{"formula": "PbMn3", "sg": "Pm-3m", "xc": "PBEsol", "remark": "not the ground state", "bulk modulus B_0 [GPa]": 113}
{"formula": "Al2InScN4", "sg": "P-4m2", "xc": "r2SCAN+rVV10", "electron effective mass [m0]": 0.29}
{"formula": "WSrCa2O6", "sg": "C2/m", "xc": "SCAN+rVV10", "E_form [eV atom⁻¹]": -3.02}
{"formula": "Zn2Rh4HfSi", "sg": "P4/mmm", "xc": "r2SCAN", "D(E) averaged from about 0.2 eV below to about 0.2 eV above E_F [states/eV per atom]": 0.203}
{"formula": "MnTe2", "sg": "P6_3/mmc", "xc": "rVV10", "remark": "not the ground state", "D(E) averaged from about 0.2 eV below to about 0.2 eV above E_F [states/eV per atom]": 0.593, "spin polarization around the Fermi energy [%]": 16.96, "shear modulus (VRH average) [GPa]": 15.83, "Hill Young's modulus E_H [GPa]": 41.24, "elastic constant C11 [GPa]": 70.58, "elastic constant C12 [GPa]": 22.46}
{"formula": "InB4P3As2", "sg": "I-4m2", "xc": "HSE06", "mean atomic volume [Å³ per atom]": 15.5}
{"formula": "Al2Ga2In3As7", "sg": "R3m", "xc": "r2SCAN", "mass per unit volume [g cm⁻³]": 5.006, "average distance from each atom to its closest neighbor [angstrom]": 2.491, "a [angstrom]": 4.141, "unit-cell parameter c [angstrom]": 71.19, "⟨d⟩ from the As site to its 4 NNs [angstrom]": 2.540}
{"formula": "AuCu3N", "sg": "Pm-3m", "xc": "optB88-vdW", "bulk modulus B_0 [GPa]": 152}
{"formula": "PtCo3N", "sg": "Pm-3m", "case": "(001) in-plane biaxial strain of +2%, no out-of-plane cell relaxation", "xc": "r2SCAN", "remark": "without LO-TO splitting", "highest-frequency Γ mode without LO–TO splitting [cm⁻¹]": 612}
{"formula": "GaIn2Ag3Te6", "sg": "C2", "xc": "HSE06", "remark": "doubtful: it includes the strain energy of another functional's geometry", "excess enthalpy over a mechanical mixture of P-4m2 AgGaTe2 and P-4m2 AgInTe2 [meV per atom]": -0.759}
{"formula": "RuPtO4", "sg": "Cmmm", "case": "+1.2% biaxial strain in the (001) plane", "xc": "PBEsol", "remark": "without LO-TO splitting", "highest-frequency Γ mode without LO–TO splitting [cm⁻¹]": 696}
{"formula": "Ag2NiGd3", "sg": "P4/mmm", "xc": "PBEsol", "mean atomic volume [Å³ per atom]": 21.9}
{"formula": "Ga", "sg": "R-3m", "case": "at 3 GPa", "xc": "HSE06", "D(E) averaged from about 0.4 eV below to about 0.4 eV above E_F [states/eV per atom]": 0.160}
{"formula": "InWTiC", "sg": "P6_3mc", "xc": "HSE06", "mean atomic volume [Å³ per atom]": 14.4}
{"formula": "AlAgCo2", "sg": "P3m1", "xc": "PBEsol", "net spin moment [μB per atom]": 0.78}
{"formula": "Bi3Pt2Fe2Zr4Sb", "sg": "C2", "xc": "HSE06", "calculated minimum vertical band gap [eV]": 1.615}